{"compound": "MoPt4", "space_group": "No. 87", "system": "biaxially strained by +1% in the (001) plane", "method": "MEAM (force field)", "lowest optical phonon at the zone centre (negative if imaginary) [cm⁻¹]": 101.5}
{"compound": "rock-salt TiC", "space_group": "Fm-3m", "system": "+1.5% uniaxial strain along [110]", "method": "LDA", "lowest optical phonon at the zone centre (negative if imaginary) [cm⁻¹]": 528.0}
{"compound": "MnCo", "space_group": "No. 51", "method": "PBEsol", "lowest optical phonon at the zone centre (negative if imaginary) [cm⁻¹]": 159.1}
{"compound": "ZrZnAg", "space_group": "No. 107", "method": "PBEsol", "lowest optical phonon at the zone centre (negative if imaginary) [cm⁻¹]": 127.4}